When cubic GaTi4S8 (F-43m) is calculated with DFT (LDA), the calculated energy band gap is 0.00 eV.
When the (11-20) surface of InAuCuBi (P3m1) (8.7 Å film) is calculated with DFT-HSE06, the N(E) within ~0.2 eV of E_F is 0.472 states/eV per atom.
When Gd substituting for Ba in scheelite-type BaWO4 (I41/a) (1 in 4) is calculated with DFT-r2SCAN, the calculated maximum bandgap in the neighbourhood of the Fermi energy is 3.536 eV and the calculated HOMO-LUMO energy gap ΔE_HL is 0.477 eV.
We ran N12 on tetragonal Sn2LaMg (I-42m) and found that its N(E) within ~0.4 eV of E_F is 0.401 states/eV per atom.
We ran DFT-HSE06 on monoclinic VRbCl6 (010) (C2/m) (10.3 Å thick film) and found that its calculated energy band gap is 2.02 eV.
When neutral antisite platinum on the gallium sublattice in tetragonal GaPt6Nb (P4/mmm) (32-atom host supercell) is calculated with DFT-r2SCAN, the mean outward NN displacement Δr around the defect is 0.023 Å and the maximum atomic displacement in the host lattice is 0.026 Å.
We ran r2SCAN+rVV10 on a neutral Bi vacancy in NiBiAsO5 (P-1) (32-atom cell) and found that its net magnetic moment of the simulation cell (spin only) is 7 Bohr magnetons and its largest atomic spin magnetic moment is 1.820 Bohr magnetons.
When calcium substituting for lanthanum in orthorhombic lanthanum yttrium oxide (Imma) (1 in every 6 substituted) is calculated with DFT-r2SCAN, the net magnetic moment of the simulation cell (spin only) is 1 Bohr magnetons and the largest atomic spin magnetic moment is 0.565 Bohr magnetons.
When a neutral Al vacancy in TiNbCo5Al (P4/mmm) (32-atom cell) is calculated with DFT-r2SCAN, the N(E) within ~0.4 eV of E_F is 0.490 states/eV per atom, the spin polarisation near the Fermi level is -31.93 %, the net magnetic moment of the simulation cell (spin only) is 6.358 Bohr magnetons and the largest atomic spin magnetic moment is 1.324 Bohr magnetons.
When tetragonal Al10CuCoW4 (P4/mmm) is calculated with DFT (LDA) (remark: doubtful: it includes the strain energy of another functional's geometry), the ΔE_f is -0.12 eV/atom.
When phosphorus substituting for oxygen (site 1 of 2) in monoclinic Pb2SeO4F2 (C2/c) (1 in every 16 substituted) is calculated with r2SCAN-L, the net magnetic moment of the simulation cell (spin only) is 1 Bohr magnetons and the largest atomic spin magnetic moment is 0.386 Bohr magnetons.
When BaSr2Cu (R-3m) is calculated with DFT-HSE06 (remark: doubtful: it includes the strain energy of another functional's geometry), the ΔE_f is 0.05 eV/atom.